Crystal & Space group & Case & Theory & Ratio of the best axis's power factor to that of a mix of grains, with electrons \\
\hline
S2 Sn1 & P6$_3$/mmc & temperature: 600, doping: 20 & r²SCAN & 1.40 \\
CdI2-type SnSe$_2$ & - & - & r²SCAN & 1.29 \\